1. Mn5Na2Cl12 in P2/m: r2SCAN+U+rVV10 enthalpy of formation -1.72 eV atom⁻¹
2. thorium monoxide in Fm-3m: PBE enthalpy of formation -2.61 eV atom⁻¹
3. pyrochlore Os2KO6: r²SCAN enthalpy of formation -1.31 eV atom⁻¹
4. Bi6Pd7La6 in Cm, no spin: r²SCAN enthalpy of formation -1.02 eV atom⁻¹
5. Ir2NiTa in P4/mmm: r²SCAN enthalpy of formation -0.59 eV atom⁻¹
6. Ru3Nb2Si2 in R3m: r²SCAN enthalpy of formation -0.60 eV atom⁻¹
7. Os3FeY2 in R-3m: r²SCAN enthalpy of formation -0.28 eV atom⁻¹
8. Li3AuC4 in R32: r²SCAN enthalpy of formation 0.14 eV atom⁻¹
9. rhombohedral silver bismuth selenide in R-3m: optB86b-vdW enthalpy of formation -0.26 eV atom⁻¹; vs measured: AgBiSe2 (P-3m1): formation enthalpy -94.1 kJ/mol, or -0.244 eV/atom (298 K, EMF)
10. MoNbCu3O7 in R3m, no spin: PBE enthalpy of formation -1.50 eV atom⁻¹
11. FeLu2Na2O5 in P1: r2SCAN+U enthalpy of formation -2.78 eV atom⁻¹
12. MgH5S3O11F3 in P1: r2SCAN+rVV10 enthalpy of formation -1.61 eV atom⁻¹
13. Mn3CuZn in I4mm: r²SCAN enthalpy of formation -0.09 eV atom⁻¹
14. CuTeSeCl in P21/c: r2SCAN+D4 enthalpy of formation -0.38 eV atom⁻¹
15. FeLa2LiO6 in R-3: r²SCAN enthalpy of formation -2.78 eV atom⁻¹
16. CaKP in F-43m: r2SCAN+rVV10 enthalpy of formation -0.79 eV atom⁻¹